Calculated properties

Compound & System & Functional & Remark & Enthalpy at 298 K relative to the separated reactants [kJ/mol] \\
\hline
the reactant complex of the gas-phase protolysis MgCp2 + CH3OH → Mg(CH3O)Cp + CpH & singlet & PBE0-D3(BJ)//ωB97X-D3(BJ) & not checked against measurements & -39.4 \\
intermediate of the gas-phase reaction MoO2Br2 + Si(OH)3(Si(OH)3) → MoO2(Si(OH)3)Br + SiBr(OH)3 & singlet, whose only reacting bonds are the old Si-Si and the new Si-Br, off the path; second reactant: a molecular model of an oxygen vacancy, which is an Si-Si bond; surface modeled: silica & PW6B95-D3(BJ)//ωB97X-D3(BJ) & not checked against measurements & -31.1 \\